Formula & System & Functional & Remark & Result \\
\hline
amorphous oxide of In and Zn in the atomic ratio 5:1 & In atom (bonded to 5 O; 3.80 Å from the defect) at interstitial H (charge -1; as H on metal; nearest metals Zn at 1.8 Å, In at 2.0 Å, In at 3.3 Å, In at 3.3 Å and In at 3.4 Å) & HSE06 on r2SCAN geometries & such values missed their lab check, which had only other elements; a learned potential made the glass; usually not the lowest form at this charge & ¹¹⁵In NMR quadrupolar coupling parameter C_Q -178 MHz \\
amorphous oxide of In and Zn in the atomic ratio 2:1 & In atom (bonded to 5 O; 2.54 Å from the defect) at an O vacancy (charge 0; the missing O was bonded to 3 In; nearest metals In at 1.9 Å, In at 2.0 Å, In at 2.5 Å, Zn at 3.0 Å and Zn at 3.1 Å) & LAK on r2SCAN geometries & such values missed their lab check, which had only other elements; a learned potential made the glass & ¹¹⁵In NMR quadrupolar coupling parameter C_Q 214 MHz \\
amorphous In-Ga-Zn oxide (In:Ga:Zn = 3:1:1) & In atom (bonded to 6 O and 1 H; to 6 O without the defect; 2.11 Å from the defect) at an O vacancy with one H 2.8 Å away (charge -1; as H on metal; the missing O was bonded to 3 In; the metals nearest to the vacant site are In at 1.6 Å, In at 1.8 Å, In at 2.3 Å, In at 3.2 Å and Ga at 3.6 Å) & r2SCAN & such values missed their lab check, which had only other elements; a learned potential made the glass; it may ionize in a larger cell; metals trap two of the electrons, and in HSE06 such forms are almost never as stable as charge +1 & ¹¹⁵In NMR quadrupolar coupling parameter C_Q 199 MHz; EFG tensor asymmetry 0.60 \\
amorphous oxide of In and Ga in the atomic ratio 2:1 & In atom (bonded to 6 O; 3.94 Å from the defect) at two interstitial H from a split H2 (charge 0; as one H on metal and a hydroxyl; the metals nearest to either H are In at 1.8 Å, Ga at 2.6 Å, In at 2.7 Å, In at 2.7 Å and In at 2.8 Å) & r2SCAN & such values missed their lab check, which had only other elements; a learned potential made the glass & ¹¹⁵In NMR quadrupolar coupling parameter C_Q 239 MHz; EFG tensor asymmetry 0.85 \\
non-crystalline In2O3 & In atom (with a share of the trapped electrons; neighbours O at 2.06, 2.13, 2.19 and 2.29 Å; nearest metal In at 2.93 Å; 2.93 Å from the defect) at interstitial H (charge -1; as a hydroxyl; nearest metals In at 2.4 Å, In at 2.6 Å, In at 2.6 Å, In at 2.9 Å and In at 2.9 Å) & r2SCAN & such values missed their lab check, which had only other elements; a learned potential made the glass; it may ionize in a larger cell; metals trap two of the electrons, and in HSE06 such forms are almost never as stable as charge +1; includes a lasting rearrangement of the glass & ¹¹⁵In NMR quadrupolar coupling parameter C_Q 359 MHz; EFG tensor asymmetry 0.65 \\
amorphous 2:1:3 indium-gallium-zinc oxide & In atom (bonded to 6 O at 2.11 to 2.53 Å), defect-free, quenched sample 6 & HSE06 on r2SCAN geometries & such values missed their lab check, which had only other elements; a learned potential made the glass & ¹¹⁵In NMR quadrupolar coupling parameter C_Q 154 MHz \\
amorphous In-Ga-Zn oxide (In:Ga:Zn = 10:1:1) & In atom (bonded to 6 O; 3.02 Å from the defect) at an O vacancy holding two H (charge +2; as one H on metal and a hydroxyl; the missing O was bonded to 3 In and 1 Ga; nearest metals Ga at 1.8 Å, In at 2.2 Å, In at 2.5 Å, In at 2.8 Å and In at 3.6 Å) & HSE06 on r2SCAN geometries & such values missed their lab check, which had only other elements; a learned potential made the glass; includes a lasting rearrangement of the glass & ¹¹⁵In NMR quadrupolar coupling parameter C_Q -172 MHz \\
amorphous oxide of In and Ga in the atomic ratio 3:1 & In atom (bonded to 6 O; 3.66 Å from the defect) at interstitial H (charge +1; as a hydroxyl; nearest metals Ga at 2.5 Å, In at 2.6 Å, In at 2.9 Å, In at 3.0 Å and In at 3.1 Å) & r2SCAN & such values missed their lab check, which had only other elements; a learned potential made the glass; the sign means little, as η is near 1 & ¹¹⁵In NMR quadrupolar coupling parameter C_Q -334 MHz; EFG tensor asymmetry 0.90 \\
amorphous 2:1:1 indium-gallium-zinc oxide & In atom (bonded to 6 O; to 5 O without the defect; 3.45 Å from the defect) at interstitial H (charge -1; as a hydroxyl; nearest metals Zn at 2.6 Å, In at 2.7 Å, In at 3.0 Å, In at 3.1 Å and In at 3.1 Å) & LAK on r2SCAN geometries & such values missed their lab check, which had only other elements; a learned potential made the glass; metals trap two of the electrons, and in HSE06 such forms are almost never as stable as charge +1; includes a lasting rearrangement of the glass & ¹¹⁵In NMR quadrupolar coupling parameter C_Q 190 MHz \\
amorphous 1:4:1 indium-gallium-zinc oxide & In atom (with a share of the trapped electrons; neighbours O at 2.19, 2.22, 2.23, 2.37 and 2.49 Å; nearest metal Zn at 2.61 Å; 3.01 Å from the defect) at interstitial H (charge -1; as a hydroxyl; nearest metals Ga at 2.2 Å, Ga at 2.7 Å, Ga at 2.7 Å, Ga at 2.8 Å and In at 3.0 Å) & LAK on r2SCAN geometries & such values missed their lab check, which had only other elements; a learned potential made the glass; metals trap two of the electrons, and in HSE06 such forms are almost never as stable as charge +1; includes a lasting rearrangement of the glass & ¹¹⁵In NMR quadrupolar coupling parameter C_Q -335 MHz; EFG tensor asymmetry 0.44 \\
amorphous In-Zn oxide (In:Zn = 1:3) & In atom (bonded to 5 O and 1 H; to 6 O without the defect; 2.34 Å from the defect) at an O vacancy holding one H (charge +1; as H on metal; the missing O was bonded to 1 In and 3 Zn; nearest metals Zn at 1.8 Å, Zn at 2.0 Å, In at 2.4 Å, Zn at 2.5 Å and Zn at 3.0 Å) & HSE06 on r2SCAN geometries & such values missed their lab check, which had only other elements; a learned potential made the glass & ¹¹⁵In NMR quadrupolar coupling parameter C_Q 191 MHz \\
amorphous In-Ga oxide (In:Ga = 1:2) & In atom (bonded to 4 O and 1 H; to 5 O without the defect; 1.95 Å from the defect) at an O vacancy holding one H (charge +1; as H on metal; the missing O was bonded to 1 In and 2 Ga; nearest metals Ga at 1.7 Å, In at 2.2 Å, Ga at 2.4 Å, In at 3.2 Å and Ga at 3.6 Å) & r2SCAN & such values missed their lab check, which had only other elements; a learned potential made the glass & ¹¹⁵In NMR quadrupolar coupling parameter C_Q -94 MHz; EFG tensor asymmetry 0.39 \\
amorphous oxide of In and Zn in the atomic ratio 1:2 & In atom (bonded to 5 O; 3.59 Å from the defect) at an O vacancy holding two H (charge 0; as two H on metals; the missing O was bonded to 1 In and 3 Zn; nearest metals Zn at 1.9 Å, Zn at 2.0 Å, In at 2.1 Å, Zn at 2.7 Å and Zn at 2.9 Å) & r2SCAN & such values missed their lab check, which had only other elements; a learned potential made the glass & ¹¹⁵In NMR quadrupolar coupling parameter C_Q 194 MHz; EFG tensor asymmetry 0.22 \\
amorphous 4:1:1 indium-gallium-zinc oxide & In atom (with a share of the trapped electrons; neighbours O at 2.13, 2.19, 2.21 and 2.24 Å; nearest metal In at 2.87 Å; 4.19 Å from the defect) at interstitial H (charge -1; as a hydroxyl; nearest metals In at 2.5 Å, In at 2.5 Å, Zn at 2.5 Å, In at 2.8 Å and In at 3.0 Å) & LAK on r2SCAN geometries & such values missed their lab check, which had only other elements; a learned potential made the glass; metals trap two of the electrons, and in HSE06 such forms are almost never as stable as charge +1; includes a lasting rearrangement of the glass; the sign means little, as η is near 1 & ¹¹⁵In NMR quadrupolar coupling parameter C_Q 127 MHz; EFG tensor asymmetry 0.90 \\
amorphous oxide of In and Ga in the atomic ratio 1:1 & In atom (with a share of the trapped electrons; neighbours O at 2.07, 2.17, 2.32 and 2.45 Å; nearest metal Ga at 2.96 Å; 1.64 Å from the defect) at an O vacancy (charge 0; the missing O was bonded to 3 In and 1 Ga; nearest metals In at 1.6 Å, In at 2.0 Å, Ga at 2.4 Å, In at 2.4 Å and In at 3.7 Å) & HSE06 on r2SCAN geometries & such values missed their lab check, which had only other elements; a learned potential made the glass; the sign means little, as η is near 1 & ¹¹⁵In NMR quadrupolar coupling parameter C_Q -320 MHz; EFG tensor asymmetry 0.96 \\